Calculated properties

1. a-SiO<sub>2</sub> (4.1 OH/nm²), band of the Si-O stretch of OH bonded to Hf and Si (one mode per cell) at the reacting site after the step O-H* + O-Hf(OMe)3* → (O)2Hf(OMe)2* + MeOH (earlier: Hf(OMe)4 monomer binds at O-H and loses OMe as MeOH), 1.5 nm² per periodic cell: rev-vdW-DF2 (remark: not checked against measurements; one small patch, and a learned potential made the glass; the product may have lower forms) surface-normal component of the infrared intensity per cell 35 km/mol
2. the reaction Si2H6* → SiH3SiH2* + H* on Si-terminated tetragonal WSi2(112) precovered with 12.9 O per nm², 1.24 nm² cell: harmonic transition-state theory on RPBE//rev-vdW-DF2 (remark: the surface itself rearranges; may include a further rebuilding of the surface; the reactant is unbound in this method, so this means little) log10 of the forward rate coefficient in s⁻¹ at 200 °C -0.6, log10 of the forward rate coefficient in s⁻¹ at 300 °C 1.8, log10 of the forward rate coefficient in s⁻¹ at 400 °C 3.5
3. Ta5N6 [P63/mcm]: DFT-r2SCAN unit cell dimension a 5.192 Å, c-axis lattice parameter 10.434 Å [experiment: a = 5.213, c = 10.426 Å (hexagonal)]
4. gaseous InH3(OH2), name: aquatrihydridoindium: binary-encounter-Bethe (BEB) theory on G0W0 levels//ωB97X-D3(BJ) (remark: not checked against measurements) 12 eV total electron ionisation (EI) cross-section 0.649 Å², 15 eV total electron ionisation (EI) cross-section 1.71 Å², 20 eV total electron ionisation (EI) cross-section 3.42 Å², 30 eV total electron ionisation (EI) cross-section 5.80 Å², 50 eV total electron ionisation (EI) cross-section 7.83 Å², 70 eV total electron ionisation (EI) cross-section 8.29 Å²
5. wurtzite GaN [P63mc], Fe on Ga's site next to interstitial F, charge -1, spin 5/2, about Cs symmetry: DD-PBE0 on HSE06 geometries N↑ − N↓ summed over all F atoms 0.07 electrons, N↑ − N↓ summed over all Fe atoms 4.10 electrons, N↑ − N↓ summed over all Ga atoms 0.10 electrons, N↑ − N↓ summed over all N atoms 0.74 electrons
6. bare Si0.5Ge0.5(100), with buckled dimers (p(2×2)), one impact of a neutral 50 eV Ar atom, incident at 55° from the normal, on a line that passes 0.66 Å from Si 3.0 Å below the top and 1.91 Å from Si 1.8 Å below the top, slab at 0 K, depths below the host's highest atom, negative above it: r2SCAN molecular dynamics (remark: one trajectory, not a mean) projectile depth d(t = 26.1 fs) 0.07 Å, projectile depth d(t = 30.3 fs) 0.41 Å, projectile depth d(t = 48.3 fs) 1.65 Å, projectile depth d(t = 66.1 fs) 1.82 Å, projectile depth d(t = 116.9 fs) 0.78 Å, projectile depth d(t = 176.5 fs) -1.61 Å
7. TaC [No. 225], K diffusion via vacancies, occupying the Ta lattice site, associated with a missing Ta atom: optB86b-vdW on r2SCAN geometries (remark: not checked against measurements) solute–vacancy binding energy (positive = attractive) -0.13 eV
8. bare α-Al<sub>2</sub>O<sub>3</sub> (1-102) substrate, O atom (bonded to H and C, and to Al of the surface; donating an H bond to O) of intact adsorbed EtOH, surface coverage 0.82 nm⁻²: r2SCAN ΔSCF on r2SCAN+rVV10 geometries (remark: not checked against measurements) ΔBE of O 1s vs. O bonded to H and C in gas-phase C2H5OH -0.13 eV, initial-state part of the O 1s shift (relative to O bonded to H and C in gaseous EtOH) 1.53 eV, final-state (screening) part of the O 1s shift (relative to O bonded to H and C in gaseous EtOH) -1.66 eV